r2SCAN ΔSCF on r2SCAN+rVV10 geometries predicts that a Si atom (in H3NSi3; bonded to H and N, and to 3 Pt of the surface; one of 3 alike) of reacted trisilylamine (split into H3NSi3 (on Pt) and 6 × H (on Pt)) on clean Pt(111) (at a coverage of 0.94/nm²) (remark: its lab check passed, but had no case like this; other products may be lower) has a core-level Si 2p3/2 binding energy (from the Fermi level, calibrated to one measured line) of 100.15 eV. hybrid DFT (HSE06) gives Mg-site Hf in MgZnSe2 (P-4m2, no. 115) (alloy with ordered site occupancies) an emission width at 300 K (hole capture at charge +1) of 0.33 eV. ωB97X-D3(BJ) gives the transition state of the gas-phase oxidative addition TaHCp2 + NH3 → TaH2(NH2)Cp2 (singlet reaction channel) a N-H distance (breaking bond) of 1.37 Å, a N-H Mayer bond order (breaking bond) of 0.24, a Ta-N distance (forming bond) of 2.28 Å, a Ta-N Mayer bond order (forming bond) of 0.68, a Ta-H distance (forming bond) of 1.79 Å and a Ta-H Mayer bond order (forming bond) of 0.59. transition-state theory on PBEsol with r2SCAN+rVV10's prefactor predicts that a single Cu atom adsorbed on Au(111) at a biaxial strain of −1.5% (remark: not checked against measurements; only a scale, as the barrier is under 3 kT) has a rate per path of hopping in the easiest direction (250 °C) of 1.6e+11 s⁻¹ and a rate per path of hopping in the easiest direction (400 °C) of 2.9e+11 s⁻¹. DFT (r2SCAN) gives Cr substituting for W at the (112) coherent twin boundary in W (Im-3m, no. 229) a Bader charge of Cr (on the site nearest the fault plane) of 0.45 e, a distance from Cr to its nearest atom (on the site nearest the fault plane) of 2.719 Å, a Bader charge of Cr (far from the fault) of 0.40 e, a distance from Cr to its nearest atom (far from the fault) of 2.716 Å and a relaxation volume (far from the fault) of -3.8 Å³. DD-PBE0 on HSE06 geometries gives the S-Sr pair (S_{O}–Sr_{Hf}) in monoclinic HfO2 (P21/c, no. 14) (defect charge +1, S = 1/2, O position (3 × Hf, d_avg = 2.08 Å), ~C1 point symmetry) (remark: this charge is never the stable one) a net spin on all the Hf atoms of 0.01 electrons, a net spin on all the O atoms of 0.48 electrons, a net spin on all the S atoms of 0.48 electrons and a net spin on all the Sr atoms of 0.02 electrons. DFT (r2SCAN) gives a missing As atom near the Al2O3/GaAs(001) interface, As-terminated on the GaAs side (9.4 Å into the GaAs from interface 1, the upper As-terminated (001) face of GaAs against Al2O3, at a site bonded to 4 Ga) (remark: one site in one model; one charge is only metastable; the same calculation in HSE06 missed its lab check) a transition level above valence band of GaAs (+3/+2) of -0.14 eV, a transition level above valence band of GaAs (+3/+1) of -0.30 eV and a transition level above valence band of GaAs (+2/+1) of -0.46 eV. r2SCAN+rVV10 predicts that HBr/Si(111)-(2×2) (adatoms plus rest atoms) at 5.9 HBr nm⁻², from the clean surface (1.53 nm² slab cell) (remark: a rebuilt layer, which a real surface needn't reach; from a provisional projection) has a mean ICOHP of the intact back bonds to Si before the modification (surface Si bonded to 1 H of the added atoms) of -5.18 eV and a mean ICOHP of the intact back bonds to Si after the modification (surface Si bonded to 1 H of the added atoms) of -5.55 eV.